Task: estimate the harmonic transition-state theory on r²SCAN+rVV10//rev-vdW-DF2 result for the reaction CH2CCHCCH2* → CH2CCHCCH* + H* on Al-terminated RuAl(100) (remark: the same calculation in rev-vdW-DF2 missed its lab check on barriers).
Answer: log10 k_fwd (s⁻¹) at 200 °C 5.0, log10 k_fwd (s⁻¹) at 300 °C 6.2, log10 k_fwd (s⁻¹) at 400 °C 7.1 and log10 of the reverse rate coefficient in s⁻¹ per surface site at 300 °C, for unit coverages of the reacting species 6.6

Q: What does harmonic transition-state theory on RPBE//rev-vdW-DF2 give for the surface reaction HI* + O* → OH* + I* on the Mo(110) surface?
A: The log10 of the forward rate constant in site⁻¹ s⁻¹ at 200 °C and unit coverages is 10.9, the log10 of the forward rate constant in site⁻¹ s⁻¹ at 300 °C and unit coverages is 11.2, the log10 of the forward rate constant in site⁻¹ s⁻¹ at 400 °C and unit coverages is 11.4 and the log10 of the reverse rate coefficient in s⁻¹ per surface site at 300 °C, for unit coverages of the reacting species is 1.5.

Q: What does harmonic transition-state theory on RPBE//rev-vdW-DF2 give for CH3CH(a) → CH3(a) + CH(a), θ-CuAl2(001), Al termination?
A: The log10 k_fwd (s⁻¹) at 200 °C is -3.7, the log10 k_fwd (s⁻¹) at 300 °C is -0.7, the log10 k_fwd (s⁻¹) at 400 °C is 1.4 and the log10 of the reverse rate coefficient in s⁻¹ per surface site at 300 °C, for unit coverages of the reacting species is -3.9.

Q: What does harmonic transition-state theory on rev-vdW-DF2 give for the step from cyclo[CCCH2CHCCHCHCH2]* and O* (initial state) to cyclo[CCCH2CHCCCHCH2]* and OH* (final state) on the Rh(211) facet (remark: this method missed its lab check on barriers)?
A: The log10 of the forward rate constant in site⁻¹ s⁻¹ at 200 °C and unit coverages is 0.8, the log10 of the forward rate constant in site⁻¹ s⁻¹ at 300 °C and unit coverages is 3.0, the log10 of the forward rate constant in site⁻¹ s⁻¹ at 400 °C and unit coverages is 4.5 and the log10 of the reverse rate coefficient in s⁻¹ per surface site at 300 °C, for unit coverages of the reacting species is -0.8.

Task: estimate the harmonic transition-state theory on RPBE//rev-vdW-DF2 result for the reaction B2* → 2 B* on Co/Si-terminated CoSi(100) (remark: the surface itself rearranges; the saddle has no imaginary mode on a rigid slab; a lower path, on which other bonds change too, may exist; the barrier may be far too high, as the path may not begin at the reactant's lowest pose).
Answer: log10 k_fwd (s⁻¹) at 200 °C -7.5, log10 k_fwd (s⁻¹) at 300 °C -3.9 and log10 k_fwd (s⁻¹) at 400 °C -1.4

Task: estimate the harmonic transition-state theory on r²SCAN+rVV10//rev-vdW-DF2 result for the reaction Ir(CH2CHCHCH2)(Cp)* → Ir(CH2CHCHCH2)* + (Cp)* on Ir(211) (remark: the same calculation in rev-vdW-DF2 missed its lab check on barriers; the saddle has no imaginary mode on a rigid slab; the barrier may be far too high, as the path may not begin at the reactant's lowest pose; DFT didn't follow the whole path).
Answer: log10 k_fwd (s⁻¹) at 200 °C 2.4, log10 k_fwd (s⁻¹) at 300 °C 4.2, log10 k_fwd (s⁻¹) at 400 °C 5.5, log10 of the reverse rate coefficient in s⁻¹ per surface site at 300 °C, for unit coverages of the reacting species -12.8 and log₁₀ of the surface reaction probability per collision from the gas phase at 300 °C 0.0

Q: What does harmonic transition-state theory on rev-vdW-DF2 give for the reaction Ru(CH3CH)Cp(CO)2* → RuCp(CO)2* + CH3CH* on Ru(0001) (remark: this method missed its lab check on barriers; the barrier may be too low, as DFT didn't follow the whole path)?
A: The log10 k_fwd (s⁻¹) at 200 °C is 12.7, the log10 k_fwd (s⁻¹) at 300 °C is 12.8, the log10 k_fwd (s⁻¹) at 400 °C is 12.8 and the log10 of the reverse rate coefficient in s⁻¹ per surface site at 300 °C, for unit coverages of the reacting species is 3.2.

Task: estimate the harmonic transition-state theory on r²SCAN+rVV10//rev-vdW-DF2 result for AlH2* → AlH* + H* on the Al-terminated Al3Ta(110) surface (remark: the same calculation in rev-vdW-DF2 missed its lab check on barriers; the saddle has no imaginary mode on a rigid slab).
Answer: log10 k_fwd (s⁻¹) at 200 °C 5.2, log10 k_fwd (s⁻¹) at 300 °C 6.6 and log10 k_fwd (s⁻¹) at 400 °C 7.6